Ni5Si(10-10) (P-62m), 3.7 Å film by r2SCAN -> net magnetic moment 0.42 μB per atom
Co5Ge3 (P63/mcm), substitutional Pb on the Ge site (Pb_Ge), 1 in 12 by r2SCAN -> lattice constant a 6.948 Å, lattice constant c 4.802 Å, mean distance from the doped site to its 9 nearest neighbours 2.641 Å, change in volume per atom 3.794 %
K2MnGeF6 (R-3) by HSE12 -> net magnetic moment 0.50 μB per atom
Hf6GeAs2 (P-62m) by HSE06 -> calculated band gap 0.00 eV
CaCuO2 (P4/mmm), substitutional S on the O site (S_O), 1 in 16 by SevenNet-0 (machine-learned potential) -> substitution energy 2.42 eV
Au4Ag4Sn (I4/mmm) by PET-OMat-S (machine-learned potential) -> bulk modulus 96 GPa
Mg4Sn3GeN8 (P1) by PET-OMAD-S (machine-learned potential) -> bulk modulus 132 GPa
Pd8Au (I4/mmm), neutral Au-on-Pd antisite (Au_Pd) (next to 2 Au and 10 Pd), 27-atom cell by BEEF-vdW -> density of states within about 0.4 eV of the Fermi level 1.632 states/eV per atom
Al3Ga2N3As2 (C2) by r2SCAN -> volume 14.8 Å³ per atom
CdHgS2(1 1 0) (I-42d), 8.3 Å film by TASK -> ionization potential 6.00 eV
MgBe2S3 (Cc) by evGW0@PBEsol -> calculated band gap 4.40 eV
Mg6In2N(1 1 1) (Fm-3m), 15.3 Å film by HSEsol -> calculated band gap 0.00 eV
CdSiN2(0 1 0) (Pna21), 6.7 Å film by HISS -> ionization potential 6.62 eV
KAuS3(0 0 1) (C2/c), 13.8 Å film by PET-OMat-S (machine-learned potential) -> surface energy 0.04 J/m²
TaNb4Si3 (I4/mcm), (100) surface, 10.0 Å film by r²SCAN+SOC -> work function 4.28 eV
ScSeS(1 0 0) (P21), 14.7 Å film by OFR2 (remark: doubtful: it includes the strain energy of another functional's geometry) -> surface energy 0.66 J/m²